r2SCAN, with a whole hole run on NF3 (P63mc), element: F, hole: whole finished: first-inflection energy of the fluorine K absorption edge with a full 1s core hole = 687.2 eV, F K-edge first-peak energy with a full core hole = 687.6 eV, cross-section σ at the first fluorine K-edge NEXAFS peak with a full 1s hole = 2.587 Mb, F K-edge XAS energy at maximum intensity, E_max (FCH) = 687.6 eV